Simulation summary

## orthorhombic SnPtO₄ (space group Cmmm)
r2SCAN meta-GGA results
volume: 12 Å³ per atom

## Sn2S3Se (space group Ima2), -2% biaxial strain in the (001) plane
PET-MAD-S 1.6 (machine-learned potential) results
volume: 24 Å³ per atom

## rhombohedral Sb₄Se₃ (space group R3̄m), +1% strain applied along the [11̄00] axis
r2SCAN+D3(BJ) results
volume: 28 Å³ per atom

## orthorhombic Sc₃SeS₂ (space group Cmcm)
SevenNet-l3i5 (machine-learned potential) results
volume: 19 Å³ per atom